COSe (space group R3m) (+1.5% biaxial strain in the (10-10) plane) was studied in SevenNet-l3i5+D3(BJ) (machine-learned potential), where its volume equals 27 Å³/atom.
Within r²SCAN, Sr5N2Se2 (space group C2/m) (at 2 GPa) is found to have a volume of 26 Å³/atom.